Ge4N4OS (space group Cm) by DFT-HSE06 => electron effective mass m* 0.29 m_0
Pt3Mg2In (space group P4/mmm) by DFT-PBEsol => maximum zone-centre vibrational frequency of the computational cell 343.4 cm-1
IrPtAl2 (space group P-3m1), 3 + 3 superlattice by v2-sregTM => density of states within about 0.4 eV of the Fermi energy 0.309 states/eV per atom
HfS2Se2V (space group P-3m1), periodic 2/2 multilayer by HSE06+D3(BJ) => theoretical E_g 0.00 eV